Simulation summary

crystal, functional, remark, n (λ = 633 nm)
melt-quenched amorphous 53.9ZnO-33.7GeO₂-12.4Ga₂O₃ (mol%), r²SCAN with HSE06's shift, a learned potential made the glass, 1.875